Calculated properties

| formula | symmetry | system | method | mean electron mass [electron masses] |
|---|---|---|---|---|
| cubic HfO2 | Fm-3m | at 3 GPa | PBEsol | 0.81 |